Simulation summary

Meep, on r²SCAN+rVV10 with the gap of HSE06 run on orthorhombic Cd4Se3S [Pmn21], gap: HSE06, wavelength: 248, period: 100, width: 30, height: 300 finished: wire grid polarizer transmission (248 nm) = 16 %
r²SCAN run on cubic Ga2Pd [Fm-3m] finished: E_f = -0.44 eV/atom
the Boltzmann equation for a metal (r²SCAN, scaled by Ziman's formula, with PBEsol's spin-orbit correction) run on monoclinic Cu4Sr3Sb4 [C2/m] finished: phonon-limited resistivity at 77 K from the Ziman formula (r2SCAN, including any spin-orbit correction) = 10.32 micro-ohm cm
HSE06+D3 run on rhombohedral Sb2TeSe2 [R3m], temperature: 300 finished: κL along c at 300 K (HSE06, phonon BTE) = 0.85 W/(m K)
r²SCAN run on orthorhombic Ga2Y5O2 (110) surface [Imma] finished: surface energy γ = 1.04 J m-2
r²SCAN, for the best-conducting or the mean polarisation run on orthorhombic BiHf [Cmcm] (remark: above a zero of ε1 at 0.37 eV that is too damped to count) finished: lowest plasmon energy for the most conductive or the average polarisation = 17.10 eV
r²SCAN run on orthorhombic IrMnZr [Imma] finished: incompressibility = 181 GPa
r²SCAN run on Ti4SiN2 [Cmcm] finished: ωp,mid/ωp,max (principal values) = 0.75, solar absorption efficiency of a flat surface = 43 %, luminous transmittance in daylight (10 nm film) = 28 %, localized surface plasmon resonance quality factor −ε1/ε2 at 532 nm = 0.045, optical reflectivity at a wavelength of 532 nm = 49 %, difference in %R between polarizations (λ = 532 nm) = 6 points
r²SCAN run on tetragonal Zr3GeO8 [I-42m] (remark: without LO-TO splitting) finished: highest Γ-point phonon frequency = 763 cm^-1
r²SCAN run on rhombohedral MoBa3O6 [R-3] finished: magnetic moment = 0.00 Bohr magnetons per atom
Boltzmann equation in the hybrid HSE06 run on tetragonal Cd3MgSe4 [I-42m] finished: ratio of coherences' conductivity κC to total lattice thermal conductivity at 300 K (Boltzmann equation, HSE06) = 1.47 %, max-to-min anisotropy ratio of the phonon thermal conductivity at 300 K from HSE06 BTE calculations = 1.04, κL along the lowest-κ direction at 300 K (HSE06, BTE) = 5.86 W/(m K), average fractional linewidth Γ/ω at T = 300 K from the HSE06 phonon BTE = 1.50 %, directionally averaged HSE06 κL at 300 K = 6.03 W/(m K)
r²SCAN run on trigonal Ir2CaO6 (0001) surface [P-31m] (remark: may be polar) finished: surface energy γ = 0.93 J m-2
full matrix elements in PBEsol, on HSE06's bands run on MgTe [F-43m] finished: μp (full-matrix-element calculation) = 35 cm2/V·s
r²SCAN+rVV10 run on CuZn2AlTe4 [I-42m] finished: incompressibility = 55 GPa
r²SCAN+rVV10 run on rhombohedral Y4As3 [R-3m] finished: incompressibility = 65 GPa
r²SCAN run on hexagonal Nb2SiC [P63/mmc] finished: incompressibility = 217 GPa
HSE run on defect chalcopyrite mercury gallium telluride finished: theoretical min. direct gap = 1.53 eV
Meep, on r²SCAN run on orthorhombic Au2YLa [Amm2] finished: ER of the wire-grid polarizer (WGP) at 193 nm = 20.9 dB, wire grid polarizer transmission (193 nm) = 28 %
r²SCAN run on hexagonal NbLaSi3 [P63/mmc] finished: magnetic moment = 0.00 Bohr magnetons per atom
HSE06, with r²SCAN's spin-orbit correction and a shift set by hand run on GeSi7 [P-43m], wavelength: 940, thickness: 800, diameter: 10, bias: 2.8, gap: HSE06, bands: hse06, shift: 0.29 (remark: with an input set by hand) finished: theoretical photodiode band gap = 1.22 eV
r²SCAN run on monoclinic TaLiSiO5 [P21/c] finished: a-axis lattice thermal conductivity at 300 K (r2SCAN, phonon BTE) = 9.31 W/(m K), κL along b at 300 K (r2SCAN, phonon BTE) = 4.61 W/(m K), c-axis lattice thermal conductivity at 300 K from the Boltzmann transport equation with r2SCAN = 8.34 W/(m K), mean free path above which phonons carry half of the heat at 300 K (Boltzmann transport, r²SCAN) = 36.0 nm, lattice contribution to the thermal conductivity at 300 K (directional average, single isotope per element, r2SCAN + BTE) = 7.52 W/(m K), four-phonon scattering fraction for heat-carrying modes at 300 K from the Boltzmann transport equation with r2SCAN = 7.9 %
r²SCAN+rVV10 run on LaBi2O4I [P4/mmm] finished: maximum directional lattice thermal conductivity at 300 K from the Boltzmann transport equation with r2SCAN = 8.52 W/(m K)
r²SCAN, quasi-harmonic to first order run on cubic NiCo3Si8 [Pm-3m] finished: mean linear thermal expansion coefficient at 300 K from r2SCAN = 8.1 ×10⁻⁶ K⁻¹, mean linear CTE (300–1000 K, r2SCAN) = 9.3 ×10⁻⁶ K⁻¹, average Grüneisen parameter at 300 K (r2SCAN) = 1.66, r2SCAN thermal pressure coefficient at 300 K = 4.59 MPa/K
AMSET without the carriers' screening of phonons (r²SCAN's bands fitted to HSE06's, with spin-orbit coupling) run on AgScSe2 [P-3m1] finished: AMSET electron drift mobility at T = 300 K = 31 cm2/V·s, (S²σ)_max (n-type, T = 300 K, AMSET) = 11.2 μW/(cm K²), Seebeck coefficient calculated with AMSET at 300 K and an electron concentration of 10¹⁹ cm⁻³ = -338 μV K⁻¹, peak n-type ZT at 300 K with an assumed lattice thermal conductivity = 0.25, electron mobility μe at 300 K along the second-highest-mobility axis (AMSET) = 38 cm2/V·s, electron POP scattering rate at 300 K (undoped crystal) = 87.2 per ps
r²SCAN, for the best-conducting or the mean polarisation run on cubic tantalum(II) oxide [Pm-3m], wavelength: 633, thickness: 10 (remark: above a zero of ε1 at 1.59 eV that is too damped to count) finished: lowest plasmon energy for the most conductive or the average polarisation = 13.42 eV
r²SCAN run on tetragonal CdPr2O2 [I4/mmm] (remark: 4f levels left out) finished: theoretical electronic band gap = 0.00 eV
TASK run on monoclinic In2Ag2Se3S [C2] finished: theoretical TASK band gap indirectness (E_dir − Eg) = 0.00 eV
r²SCAN run on orthorhombic AuY2Se [Cmcm] finished: volume = 24.2 Å^3/atom
G0W0 with spin-orbit coupling run on chalcopyrite lithium aluminum ditelluride finished: theoretical electronic band gap = 3.52 eV
r²SCAN run on monoclinic IrHf2Ge [P21/m] finished: shear modulus μ = 65 GPa, elastic modulus = 171 GPa
r²SCAN run on orthorhombic lanthanum monogermanide (111) surface [Cmcm] finished: work function φ = 3.13 eV
r²SCAN+rVV10, for the best-conducting or the mean polarisation run on orthorhombic In4NiCa [Cmcm] finished: lowest plasmon energy for the most conductive or the average polarisation = 11.79 eV